Calculated properties

- CsF6Fe in No. 166: GGA-PBEsol (remark: without LO-TO splitting) highest phonon wavenumber at q = 0 (without LO–TO splitting) 667 cm-1